Calculations on Na6CuF8 [I4/mmm] with r²SCAN yield a m* of holes parallel to the (001) plane of 42 m_e and a hole effective mass along the c axis of 19 m_e.
With r²SCAN, we obtain for orthorhombic NbSbO4 [Pnna] a hole effective mass along a of 2.2 m_e, a b-axis hole mass m_h,b of 3.2 m_e and a hole effective mass along the c axis of 4.3 m_e.
With r²SCAN, we obtain for triclinic Ga11O15N [P1] a hole mass 17° off the bc-plane normal of 1.4 m_e, an effective mass of holes at an angle of 13° to [1−11] of 5.4 m_e and an effective mass of holes at an angle of 22° to [011] of 45 m_e.
Calculations on monoclinic Pm2P3N7 [C2/c] with r²SCAN yield an effective mass of holes at an angle of 6° to [10−1] of 1.4 m_e, an effective mass of holes at an angle of 6° to [101] of 1.9 m_e and a b-axis hole mass m_h,b of 3.1 m_e.
With r²SCAN+rVV10, we obtain for trigonal ScGdCs2S4 [P-3m1] a m* of holes parallel to the (001) plane of 1.9 m_e and a hole effective mass along the c axis of 2.3 m_e.
With r²SCAN, we obtain for rhombohedral TaInF6 [R-3m] a m* of holes parallel to the (001) plane of 1.6 m_e and a hole effective mass along the c axis of 1.7 m_e.
Calculations on orthorhombic UZnSr2S5 [Cmc2_1] with r²SCAN yield a hole effective mass along a of 0.66 m_e and a hole effective mass along the c axis of 4.4 m_e.
With r²SCAN+U, we obtain for orthorhombic ScFeBa2O5 [Cmc2_1] a hole effective mass along a of 8.3 m_e and a b-axis hole mass m_h,b of 46 m_e.
With r²SCAN+rVV10, we obtain for C9H8INO2S [P-1] an effective mass of holes at an angle of 23° to [111] of 9.4 m_e, a hole mass 31° off the bc-plane normal of 14 m_e and an effective mass of holes at an angle of 7° to [11−1] of 41 m_e.
With r²SCAN+rVV10, we obtain for orthorhombic ZnNa2Br4 [Pnma] a hole effective mass along a of 2.2 m_e, a b-axis hole mass m_h,b of 2.8 m_e and a hole effective mass along the c axis of 3.5 m_e.
Calculations on La2MnFeO6 [C2/m] with r²SCAN+U yield a hole mass 3° off the bc-plane normal of 0.49 m_e, a m* of holes at 3° from the c-axis of 2.1 m_e and a b-axis hole mass m_h,b of 2.9 m_e.
With r²SCAN+rVV10, we obtain for monoclinic Ag2Ba2SeS2 [C2/m] a b-axis hole mass m_h,b of 0.66 m_e, a hole effective mass m_h* at 8° from [100] of 0.73 m_e and a m* of holes at 8° from the normal to (001) of 2.8 m_e.
Calculations on orthorhombic ordered Rb0.5Li0.5NdSe2 [Cmcm] with r²SCAN+rVV10 yield a hole effective mass along the c axis of 0.53 m_e, a hole effective mass along a of 2.3 m_e and a b-axis hole mass m_h,b of 3.5 m_e.
Calculations on monoclinic Pt3NbMg2Sb3 [Cc] with r²SCAN yield a m* of holes at 5° from the c-axis of 0.32 m_e, a b-axis hole mass m_h,b of 0.76 m_e and a hole mass 5° off the bc-plane normal of 1.4 m_e.
Calculations on monoclinic VLi3Cl6 [C2] with r²SCAN+U yield a b-axis hole mass m_h,b of 3.7 m_e, a hole effective mass m_h* at 8° from [100] of 3.9 m_e and a m* of holes at 8° from the normal to (001) of 11 m_e.
With r²SCAN+U, we obtain for monoclinic MoScO2 [C2/c] a hole effective mass along the c axis of 0.41 m_e, a b-axis hole mass m_h,b of 1.2 m_e and a hole effective mass perpendicular to the bc plane of 12 m_e.